* Ca-doped polar orthorhombic Hf0.5Zr0.5O2 (Pca2₁) with Ca on 3.12% of cation sites and charge-compensating vacancies on 1.56% of O sites, (001) thin film, +3% epitaxial strain, one Zr16Hf15CaO63 SQS supercell, lowest unconstrained path found for ferroelectric switching of 32 f.u.: r2SCAN+rVV10 (remark: not checked against measurements; the path passes a structure below both polar states; its saddle is one of uniform reversal) switching barrier 5.3 meV per formula unit
* wurtzite GaN with Gd on 4.17% of the cation sites, stress-free, one quasi-random Ga46Gd2N48 cell, uniform polarization reversal through the layered hexagonal structure: HSE06 on r2SCAN+rVV10 geometries (remark: not checked against measurements) switching barrier 459.6 meV per formula unit
* Bi-doped polar orthorhombic HfO2 (Pca2₁) with Bi on 12.5% of cation sites and charge-compensating vacancies on 3.12% of O sites, stress-free boundary conditions, one quasirandom Hf28Bi4O62 simulation cell, whole-cell polarization switching that swaps polar and spacer layers: PBEsol (remark: not checked against measurements) switching barrier 37.5 meV per formula unit, energy of the reversed state relative to the start, with the dopants left in place 23.2 meV per formula unit, spontaneous polarization (half the charge switched along c) 40.8 μC/cm²
* polar orthorhombic (Pca21) HfO2 with Ce on 6.25% of the cation sites, (111) film at -1% biaxial strain, one quasi-random Hf30Ce2O64 cell, uniform polarization reversal with the polar and spacer layers swapping roles: r2SCAN+rVV10 (remark: not checked against measurements; another path to the same state is lower) switching barrier 80.4 meV per formula unit
* polar orthorhombic (Pca21) ZrO2 with Ce on 6.25% of the cation sites, stress-free, one quasi-random Zr30Ce2O64 cell, uniform polarization reversal with oxygen crossing the cation planes, through Pbcm: LDA (remark: not checked against measurements) switching barrier 131.5 meV per formula unit, energy of the reversed state relative to the start, with the dopants left in place -0.1 meV per formula unit, spontaneous polarization (half the charge switched along c) 68.3 μC/cm²
* polar orthorhombic (Pca21) ZrO2 with N on 3.12% of the anion sites and compensating vacancies on 1.56% of the O sites, stress-free, Zr32O61N2 cell, uniform polarization reversal with the polar and spacer layers swapping roles: HSE06 on r2SCAN+rVV10 geometries (remark: not checked against measurements) switching barrier 48.6 meV per formula unit
* Y,Ge-codoped polar orthorhombic (Pca2_1) ZrO2 with Y on 6.25% and Ge on 3.12% of the cation sites and compensating vacancies on 1.56% of the O sites, zero pressure, single Zr29Y2GeO63 SQS realization, lowest switching path found with all atoms free to move independently, 32 f.u.: HSE06 on r2SCAN+rVV10 geometries (remark: not checked against measurements) switching barrier 23.9 meV per formula unit
* wurtzite-type AlN with calcium substituted on 8.33% and silicon on 8.33% of the cation sites, (0001) layer under equibiaxial strain of -2%, one Al40Ca4Si4N48 special quasi-random cell, domain-wall-free polarity inversion through the h-BN-like layered structure: PBEsol (remark: not checked against measurements) switching barrier 582.6 meV per formula unit, energy of the reversed state relative to the start, with the dopants left in place 1.2 meV per formula unit, spontaneous polarization (half the charge switched along c) 141.4 μC/cm²